[HSEsol] Sn₃Si₂GeC₆ (space group Cm, no. 8) (remark: doubtful: it includes the strain energy of another functional's geometry): alloy formation enthalpy from the R3m parent compounds SnSiC₂ and SnGeC₂ = -3.510 meV per atom